Ta (space group Im-3m, no. 229), Sb diffusion by exchange with a vacancy, on the Ta sublattice, in a pair with one Ta vacancy by PBEsol on r2SCAN geometries (remark: not checked against measurements) => activation energy for migration in three dimensions 1.08 eV, E_saddle,max (solute hops) − E_min (solute–vacancy pair) 0.54 eV, Eb(solute–vacancy), with Eb > 0 for attraction 0.57 eV
hydrogen-passivated Si(100)-2×1 surface with one hydrogen atom on each dimer atom, etch step (*Si)2(*SiH)SiF + HF(g) + H2O(g) → (*Si)(*SiH)SiF2 + *SiH + H2O(g) (HF breaking the Si-Si back bond, with H2O as the proton's relay; doped with P; P in place of a subsurface Si, two bonds from the site), cell area 1.18 nm² by HSE06-D3(BJ)//r2SCAN+rVV10 (remark: r2SCAN+rVV10 missed its lab check on barriers; for very heavy doping, and the dopant's effect is uncertain by about 0.1 eV) => E(TS) − E(adsorbed products) 0.96 eV
beta-Si3N4, Pb_Si defect, charge -1, spin 1/2, about Cs symmetry, nucleus: Si with 4 N at 1.66 to 1.77 Å, 3.08 Å from the atom with the most spin, mean of 2 alike by DD-PBE0 on HSE06 geometries (remark: this charge is never the stable one) => ∫(ρ↑ − ρ↓) dV over the atom's Voronoi cell 0.006 electrons
amorphous In-Zn-O with In:Zn = 1:2, In atom (bonded to 5 O; 3.13 Å from the defect) at interstitial H (charge -1; as a hydroxyl; nearest metals Zn at 2.4 Å, Zn at 2.5 Å, Zn at 2.5 Å, Zn at 2.5 Å and In at 3.1 Å) by LAK on r2SCAN geometries (remark: such values missed their lab check, which had only other elements; a learned potential made the glass; it may ionize in a larger cell; metals trap two of the electrons, and in HSE06 such forms are almost never as stable as charge +1; includes a lasting rearrangement of the glass; the sign means little, as η is near 1) => nuclear quadrupole interaction constant C_Q(¹¹⁵In) 189 MHz
gas-phase dissociative ionization e⁻ + Hf(OMe)4(SMe2) → Hf(OMe)3(SMe2) + OCH3⁺ (rearranged) + 2 e⁻ by B2GP-PLYP-D3(BJ)//ωB97X-D3(BJ) (remark: not checked against measurements) => 0 K thermochemical limit for the reaction 12.36 eV
reaction TiCpCl3(g) + 7/4 Si2H6(g) → TiSi2(s) + 3/2 SiCl2(g) + 5/2 C2H2(g) + 21/4 H2(g) by RPBE//rev-vdW-DF2 (remark: this method missed its lab check, putting depositions too far uphill) => electronic energy of reaction 7.35 eV, Gibbs free energy of reaction at 200 °C and 1 bar partial pressure of each gas 2.80 eV, Gibbs free energy of reaction at 300 °C and 1 bar partial pressure of each gas 1.97 eV, Gibbs free energy of reaction at 400 °C and 1 bar partial pressure of each gas 1.12 eV
the reaction MoCp2Cl2* → Mo(cyclo[CCHCHCHCH])CpCl2* + H* on Mo(110) precovered with 11.4 Si per nm², 1.75 nm² cell by rev-vdW-DF2 (remark: this method missed its lab check on clean surfaces' barriers; the surface itself rearranges; it binds differently on the clean surface) => transition-state destabilisation relative to the clean surface, both energies referenced to the gas (positive = less stable) 2.29 eV
HfSi2 (space group Cmcm), free-standing 0.97 nm thick (010) film, 6 atomic layers, both faces Si-terminated and cut 2.10 Å above the next Hf layer by PBEsol + non-self-consistent spin-orbit coupling on rescaled r2SCAN geometries => density of states at the Fermi level 0.707 states/(eV atom)
CH3CH(CH3)CH3 adsorbed on the (10-11) facet of Ni2Al3 with Al as the terminating layer by r2SCAN+rVV10//rev-vdW-DF2 (remark: the same calculation in rev-vdW-DF2 missed its lab check) => adsorption energy (negative values indicate binding) -0.40 eV, formation energy relative to CH4(g) and H2(g) 1.76 eV
shorted Hf0.5Zr0.5O2 FeCAP (Pca21 phase, (001) orientation) with TaC(110) on both sides, 8 cation layers, ordered alloy, rock-salt TaC strained to match the film, abrupt interfaces, single domain, polarization referenced to cubic fluorite by LDA on r2SCAN+rVV10 geometries (remark: not checked against measurements) => E⊥ in the film (normal to the film plane, negative if opposing P) -6.3 MV/cm
monoclinic (P21/c) Hf0.5Zr0.5O2 with Sc on 12.5% of the cation sites and W on 6.25% of the cation sites, stress-free, one quasi-random Hf13Zr13Sc4W2O64 cell by r2SCAN (remark: not checked against measurements) => energy relative to the polar orthorhombic Pca2_1 phase -60.4 meV per formula unit
clean (-111)-oriented monoclinic ZrO2 surface, C atom (bonded to 3 H and N; C-N 1.45 Å; one of 7 alike) of intact adsorbed Zr(NMe2)4, θ = 0.75 nm⁻² by HSE06 ΔSCF on r2SCAN+rVV10 geometries (remark: its lab check passed, but had no case like this; at best metastable, as a reacted form is lower) => BE(C 1s) relative to E_vac of the surface prior to adsorption (single-line experimental calibration) 290.46 eV